DFT results

Calculations on a Ta_{Al} center (6-fold site) in δ-Pd2Al3 (1 out of 27) with HISS yield a density of states within about 0.4 eV of the Fermi level of 0.197 states/eV per atom.
Calculations on the Y4AuAl3(110) surface (space group P4/mmm) (5.0 Å thin film) with HSE06 yield a work function of 3.16 eV.
Calculations on ZrV4IrGa2 (space group I4/mmm) with r2SCAN+rVV10 yield a calculated band gap of 0.00 eV.
With r2SCAN, we obtain for O substituting for N (next to 2 In and 4 Sc) in Sc2InGaN4 (space group Pmmm) (1 in 16) a lattice constant a of 3.143 Å, a lattice constant b of 4.555 Å, a lattice constant c of 6.318 Å, a mean distance from the doped site to its 6 nearest neighbours of 2.308 Å and a change in volume per atom of 0.454 %.
With SevenNet-0 (machine-learned potential), we obtain for Mg3Y2Cu (space group P63/mmc) a lowest optical phonon at the zone centre (negative if imaginary) of -41.27 cm⁻¹.
Calculations on Sr8RhAu2 (space group C2/m) with optB88-vdW yield a density of states within about 0.4 eV of the Fermi level of 0.660 states/eV per atom.
Calculations on CsPbTlCl6 (space group P312) with PBEsol yield a volume of 36.6 Å³ per atom.
Calculations on an Ag_{Ni} center (next to 4 Co, 4 Fe and 4 Ni) in MnFeCo2Ni4 (space group P4mm) (1 out of 16) with r2SCAN yield a substitution energy of 1.43 eV.
Calculations on a Mo_{Ga} center in gallium arsenide (1 out of 16) with LDA (remark: doubtful) yield a calculated widest gap near the Fermi level of 0.399 eV. Experimentally, undoped GaAs (F-43m) has a band gap of 1.4 eV (300 K).
Calculations on a sheet of HfPt3S8 (space group C2/m) (2 layers) with HSE06+D3 yield a calculated smallest direct gap of 2.010 eV and a hole mass (harmonic mean over directions) of 1.539 m_e.
Calculations on a C_{Ge} center in Ge3Si3N8 (space group P-6) (1 out of 6) with PBEsol yield an onset of strong absorption (10 per μm) of 4.597 eV, a reflectance at 589 nm of 15.48 %, a refractive index at 589 nm of 2.297, an extinction coefficient at 589 nm of 0.000, a refractive index at 193 nm of 2.708 and an extinction coefficient at 193 nm of 0.866.
Calculations on a neutral Va_{F} center in PdAg2F6 (space group P-31m) (27-site supercell) with r2SCAN yield a mean outward shift of the defect site's first shell of neighbours of -0.056 Å and a largest shift of a host atom of 0.139 Å.
With HSE06, we obtain for In substituting for Ge (site 1 of 5) in Sn2Ge6Se7Te (space group Cm) (1 in 12) (remark: doubtful: it includes the strain energy of another functional's geometry) a substitution energy of -0.15 eV.
With r2SCAN+D3(BJ), we obtain for a sheet of GeSeTe (space group Pmm2) (2 layers) a mean distance to the nearest neighbour of 2.467 Å, a height between the outermost atoms of 9.105 Å and a mean spacing of the layers of 5.875 Å.
With PBEsol, we obtain for the La3GeS2(001) surface (space group Immm) (6.3 Å thin film) a work function of 2.37 eV.
With MS1, we obtain for the Mg2Au9(001) surface (space group C2/m) (18.7 Å thin film) a density of states within about 0.2 eV of the Fermi level of 0.289 states/eV per atom.